Simulation summary

Crystal & Space group & Method & Result \\
\hline
PuNi3-type GdFe3 & - & DFT-r2SCAN & elastic constant C11 170 GPa; elastic constant C12 68.7 GPa; elastic constant C13 63.5 GPa; elastic constant C33 200 GPa; elastic constant C44 49.0 GPa; elastic constant C14 6.4 GPa \\
HfAuZn & No. 194 & DFT-r2SCAN & reflectivity at 450 nm 49 %; reflectivity at 550 nm 52 %; reflectivity at 633 nm 50 %; reflectivity at 650 nm 50 % \\